First-principles data

InSc2YN4 (Pmm2) by PET-OMat-S+D3(BJ) (machine-learned potential) -> G_Hill 119.1 GPa, Hill Young's modulus E_H 293.6 GPa, Poisson's ratio (Hill) 0.232, aggregate compressional wave velocity V_P 7.641 km s⁻¹, polycrystalline transverse sound velocity 4.513 km s⁻¹, Debye characteristic temperature from elastic data 643.0 K
Zn2SeTe (P3m1) by Stillinger-Weber (force field) -> G_Hill 32.74 GPa, Hill Young's modulus E_H 86.18 GPa, C11 132.4 GPa, C12 63.33 GPa, C13 49.16 GPa, C33 118.8 GPa
MgSnSeTe (R3m) by PET-OMat-S (machine-learned potential) -> G_Hill 20.04 GPa, Hill Young's modulus E_H 51.54 GPa, C11 70.02 GPa, C12 30.59 GPa, C13 24.60 GPa, C33 62.75 GPa
Zn4S3Te (P3m1) by Stillinger-Weber (force field) -> G_Hill 35.87 GPa, Hill Young's modulus E_H 96.79 GPa, C11 188.2 GPa, C12 96.95 GPa, C13 71.56 GPa, C33 131.6 GPa
PbSi4Ge5 (Cm) by PET-OMat-S (machine-learned potential) -> G_Hill 39.10 GPa, Hill Young's modulus E_H 96.63 GPa
Janus SnSSe (P3m1) by optB88-vdW -> G_Hill 19.14 GPa, Hill Young's modulus E_H 48.38 GPa, C11 102.6 GPa, C12 29.07 GPa, C13 17.76 GPa
SnGeTe2 (Pm) by PET-OMat-S (machine-learned potential) -> G_Hill 17.06 GPa, Hill Young's modulus E_H 43.29 GPa, Poisson's ratio (Hill) 0.269, aggregate compressional wave velocity V_P 3.020 km s⁻¹, polycrystalline transverse sound velocity 1.699 km s⁻¹, Debye characteristic temperature from elastic data 178.5 K
Cr2Ta4N3 (C2/m) by MACE-MPA-0 (machine-learned potential) -> G_Hill 80.32 GPa, Hill Young's modulus E_H 212.2 GPa, Poisson's ratio (Hill) 0.321, aggregate compressional wave velocity V_P 4.805 km s⁻¹, polycrystalline transverse sound velocity 2.467 km s⁻¹, Debye characteristic temperature from elastic data 357.7 K
wurtzite AlN (P63mc) by SevenNet-l3i5 (machine-learned potential) -> G_Hill 114.8 GPa, Hill Young's modulus E_H 288.7 GPa, C11 366.0 GPa, C12 139.6 GPa, C13 106.2 GPa, C33 347.6 GPa [measured: shear modulus = 126 GPa (ceramic, hot-pressed), Young's modulus = 320 GPa (ceramic, hot isostatically pressed), C11 = 410 GPa, C12 = 149 GPa (wurtzite, 298 K), C13 = 100 GPa, C33 = 395 GPa (hexagonal, single crystal, 298 K)]
Sn2HfGeO8 (Cmm2) by MACE-MPA-0 (machine-learned potential) -> G_Hill 96.85 GPa, Hill Young's modulus E_H 247.7 GPa, Poisson's ratio (Hill) 0.279, aggregate compressional wave velocity V_P 6.615 km s⁻¹, polycrystalline transverse sound velocity 3.663 km s⁻¹, Debye characteristic temperature from elastic data 533.4 K
MgZnO2 (Cmmm), started as Cmmm (form 1) by SevenNet-0 (machine-learned potential) -> G_Hill 34.43 GPa, Hill Young's modulus E_H 93.73 GPa
AlGaIn2O6 (Cm) by MACE-MPA-0+D3(BJ) (machine-learned potential) -> G_Hill 48.21 GPa, Hill Young's modulus E_H 125.4 GPa